At the SCAN level, the titanium tantalum chromium nitride TiTaCr<sub>2</sub>N<sub>4</sub> (Pmm2) (at 4.5 GPa) (remark: doubtful) shows a reflectance at 589 nm of 36.69 %, a refractive index at 589 nm of 2.051, an extinction coefficient at 589 nm of 1.910, a refractive index at 193 nm of 2.348 and an extinction coefficient at 193 nm of 1.602.
According to SCAN, Al<sub>4</sub>B<sub>3</sub>Sb<sub>7</sub> (Imm2) (remark: doubtful: it includes the strain energy of another functional's geometry) has a formation energy of 0.18 eV/atom.
At the PET-OMat-S (machine-learned potential) level, the Mn-Nb-Ga compound Mn<sub>4</sub>NbGa<sub>3</sub> (I4/mmm) shows a bulk modulus of 145 GPa.
According to r²SCAN, As<sub>2</sub>Sb<sub>2</sub>Se<sub>3</sub>Te<sub>3</sub> (Pm) has a mean distance from the As site to its 6 nearest neighbours of 2.953 Å.
According to r²SCAN, the chromium aluminum fluoride CrAlF<sub>6</sub> (Fm-3m) (constrained to the MoAlF<sub>6</sub> lattice) has a largest spin moment on one atom of 2.854 μB.
According to TM, As<sub>4</sub>B<sub>2</sub>In<sub>3</sub>Sb (Imm2) (remark: doubtful: it includes the strain energy of another functional's geometry) has a formation energy of 0.23 eV/atom.
According to HSE06+D3(BJ), Br<sub>6</sub>C<sub>2</sub>Se (P2<sub>1</sub>/m) (at 3 GPa) has a calculated band gap of 1.52 eV.
At the RPA@r2SCAN level, the Ti-Ta-Mo compound TiTa<sub>2</sub>Mo (P4/mmm) shows a formation energy of -0.03 eV/atom.
At the LDA level, BiTe (Fm-3m) (remark: doubtful) shows a density of states within about 0.2 eV of the Fermi level of 0.763 states/eV per atom.
At the PBEsol level, the cadmium titanium nitride CdTiN<sub>2</sub> (Pna2<sub>1</sub>) shows a volume of 13.8 Å³/atom.
According to LDA, F<sub>2</sub>HLi (R-3m) has a formation energy of -2.54 eV/atom. Experimentally, F2HLi (R-3m) has a formation enthalpy of -945.3 kJ/mol (298 K).
According to r2SCAN-L, MnIn2SnO6 (R3) (+3% biaxial strain in the (10-10) plane, other dimensions held) has a density of states within about 0.2 eV of the Fermi level of 0.218 states/eV per atom, a spin polarisation near the Fermi level of 97.06 % and a largest spin moment on one atom of 4.525 μB.
According to rSCAN, the potassium lanthanum titanium oxide KLaTi<sub>2</sub>O<sub>6</sub> (Amm2) (initial symmetry: Cm (No. 8)) (remark: doubtful: it includes the strain energy of another functional's geometry) has an energy relative to the Amm2 structure of 0.010 meV/atom.
According to r2SCAN+rVV10+SOC, Nb6FeBi2 (P-62m) (-4.5% biaxial strain in the (11-20) plane, other dimensions held) has a density of states within about 0.2 eV of the Fermi level of 0.633 states/eV per atom.
At the HISS level, the Ir-Mn compound IrMn (P4/mmm) (under biaxial strain of +0.5% in the (001) plane) shows a net magnetic moment of 0.00 μB/atom.
According to PBEsol, Al<sub>2</sub>Ga<sub>3</sub>N<sub>4</sub>Sb (Cm) (under biaxial strain of +1% in the (001) plane) has a lattice constant a of 11.23 Å, a lattice constant b of 3.260 Å, a lattice constant c of 8.440 Å, a density of 5.468 g/cm³, a mean distance to the nearest neighbour of 2.016 Å and a shortest distance from N to its first shell of neighbours of 1.936 Å.
According to BEEF-vdW, ZnAg7 (Fm-3m) has a calculated band gap of 0.00 eV.
At the r²SCAN level, the W-Ru-Ni compound W<sub>2</sub>Ru<sub>3</sub>Ni (Cm) ((100) biaxial strain, ε<sub>∥</sub> = +2.4%, ε<sub>⊥</sub> = 0) shows a density of states within about 0.2 eV of the Fermi level of 1.063 states/eV per atom, an energy relative to the unstrained cell of 30.29 meV/atom and a mean in-plane stress, positive in tension of 13.57 GPa.
According to HSE06+D3, O<sub>2</sub>S (Aea2) (at 1 GPa) has a longest distance from S to its first shell of neighbours of 1.423 Å and a change in volume of -9.944 %.
At the OFR2 level, As<sub>2</sub>Ga<sub>2</sub>InN (P3m1) (remark: doubtful: it includes the strain energy of another functional's geometry) shows a formation energy of -0.06 eV/atom.
At the r²SCAN level, AlGaP<sub>2</sub>Se<sub>4</sub>Te<sub>4</sub> (P1) (uniaxial strain ε = +1% along [100]) shows a volume of 30.7 Å³/atom.
According to HSE06, B19 WIr (Pmma) (+1.12% shear strain between [001] and [100]) has a calculated band gap of 0.00 eV.
According to PBEsol, the manganese iron arsenide Mn<sub>2</sub>FeAs (F-43m) (remark: without LO-TO splitting) has a highest zone-center phonon frequency of 269 cm-1.
At the rVV10 level, CH<sub>3</sub>N<sub>3</sub>O<sub>2</sub>S (P-1) (uniaxial strain ε = +3% along [001]) (remark: doubtful) shows a hole mass (harmonic mean over directions) of 4.958 m_e.